First-principles data

Compound  Space group  Case  Functional  Result
zinc-blende CdTe  F-43m  Ag on Cd's site next to a vacancy of Te, charge +1, atom: Te with 1 Ag at 2.71 Å and 3 Cd at 2.80 to 2.82 Å, 2.7 Å from the defect  r²SCAN  ground-state Bader charge of Te -0.53 e; defect-induced change in the Bader charge on tellurium 0.07 e
CuAu-I ordered In0.5Ga0.5As  -  Be–Te complex (Be_Ga–Te_As), In and Ga in alternate (001) planes (the real alloy is mostly random), charge 0, atom: Te with 1 Be at 2.56 Å, 1 Ga at 2.72 Å and 2 In at 2.84 Å, part of the defect  r²SCAN  ground-state Bader charge of Te -0.69 e